Calculated properties

At the DFT-PBEsol level, PbCu2GeS4 (space group I-4) (-1.2% biaxial strain in the (001) plane, indexed on the ordered cell) shows a lattice constant a of 5.414 Å and a lattice constant c of 11.48 Å.
At the DFT-PBEsol level, an I dopant on a Se site (I_Se) (site 1 of 3) in Rb2GeSe3 (space group C2/m) (5.56% I doping) shows a lattice constant a of 14.09 Å, a lattice constant b of 7.078 Å, a lattice constant c of 10.06 Å, a mean distance from the doped site to its nearest neighbour of 2.963 Å and a change in volume per atom of 2.286 %.
According to PBE+D3(BJ), a Ga dopant on an In site (Ga_In) (site 2 of 6) in In6Te3Se2S (space group P3m1) (1 of 24 replaced) has a lattice constant a of 4.157 Å, a lattice constant c of 25.19 Å, a mean distance from the doped site to its 4 nearest neighbours of 2.574 Å and a change in volume per atom of -0.705 %.
According to DFT-PBE, N substituting for O (site 1 of 5) in TaNbO5 (space group Pmc21) (5% N) has a lattice constant a of 3.607 Å, a lattice constant b of 12.03 Å, a lattice constant c of 5.764 Å, a mean distance from the doped site to its 2 nearest neighbours of 2.007 Å and a change in volume per atom of 0.609 %.